Computed values

We ran GGA-PBEsol on GaGeBi (space group #166) (remark: without LO-TO splitting) and found that its top zone-centre optical mode is 236 1/cm.